* RaMg2S3 (Immm), (010) surface, 7.8 Å film: PET-MAD-S 1.6 (machine-learned potential) surface energy per unit area 0.59 J m-2
* Pt4Pd5Zn4 (I4/m), (110) surface, 13.7 Å film: PBEsol surface energy per unit area 1.99 J m-2
* Hf2CSb (11-20) surface (R-3m, No. 166), 5.1 Å thick layer: PBEsol surface energy per unit area 2.05 J m-2
* Zr6AlN (11-20) surface (R-3, No. 148), 12.6 Å thick layer: vdW-DF-C09 (remark: doubtful: it includes the strain energy of another functional's geometry) surface energy per unit area 2.20 J m-2